First-principles data

r2SCAN+U predicts that GdYCr₂O₈ (I-4m2) has an enthalpy of formation of -2.77 eV atom⁻¹.